Computed values

compound, symmetry, case, method, remark, result, observed
ZrHfSi₄, C2/m, at the lattice parameters of ZrTiSi₄, WC, -, density of states within about 0.4 eV of the Fermi level 0.260 states/eV per atom, -
NbMo₃N₄, P6̄m2, "ordering with P6̄m2 symmetry, 6% of pairs unlike", SCAN, -, density of states within about 0.4 eV of the Fermi level 0.427 states/eV per atom, -
MoB₂, P6₃/mmc, 8 GPa, rev-vdW-DF2, -, density of states within about 0.4 eV of the Fermi level 0.274 states/eV per atom, -
wurtzite MnO, P6₃mc, FM spin arrangement, AM05, -, density of states within about 0.4 eV of the Fermi level 0.199 states/eV per atom; spin polarisation near the Fermi level 18.22 %; largest spin moment on one atom 3.929 μB, "MnO (Fm-3m): ordered moment 5 μB (for Mn, neutron diffraction)"
CoNiSSe, P-6m2, -, DFT (r2SCAN), -, density of states within about 0.4 eV of the Fermi level 0.774 states/eV per atom, -
WMoTe₄, P2₁/m, -, RPBE, -, density of states within about 0.4 eV of the Fermi level 0.301 states/eV per atom, -
Ni₃GeSi₂, Pm, +1% axial strain in the [001] direction, DFT (LDA), -, density of states within about 0.4 eV of the Fermi level 0.297 states/eV per atom, -
LaB₁₂Pb, P4/mmm, -, revTPSS, -, density of states within about 0.4 eV of the Fermi level 0.090 states/eV per atom, -
Ba₄Sb₃, I4̄3d, -, r²SCAN+rVV10, doubtful, density of states within about 0.4 eV of the Fermi level 0.641 states/eV per atom, -
YRu₄Al₈, I4/mmm, -, DFT (r2SCAN), -, density of states within about 0.4 eV of the Fermi level 0.682 states/eV per atom, -
WMo₂VSe₈, P6̄m2, -, DFT (LDA), -, density of states within about 0.4 eV of the Fermi level 0.212 states/eV per atom; spin polarisation near the Fermi level -8.68 %; largest spin moment on one atom 0.503 μB, -
Ti₅Nb₂NiSi₈, Pm, "(001) biaxial strain, ε = -1%", optB86b-vdW, -, density of states within about 0.4 eV of the Fermi level 0.474 states/eV per atom, -
Al₃B₃N₅As, P3m1, at the lattice parameters of Ga₃B₃N₅As, revPBE, doubtful, density of states within about 0.4 eV of the Fermi level 0.075 states/eV per atom, -
GeSn2C3, C2/m, -, SCAN, -, density of states within about 0.4 eV of the Fermi level 0.283 states/eV per atom, -
Zr2CN, P4/mmm, -, DFT-PBEsol, -, density of states within about 0.4 eV of the Fermi level 0.246 states/eV per atom; energy relative to the R-3m order -3.601 meV/atom, -
PdSe2, Pa-3, -, DFT (LDA), -, density of states within about 0.4 eV of the Fermi level 0.550 states/eV per atom, -